{"compound": "Fe₂Hf", "space_group": "Fd3̄m", "system": "Zr at the Hf position, 1 of 8 replaced", "method": "r2SCAN", "ΔE_sub [eV]": 0.2}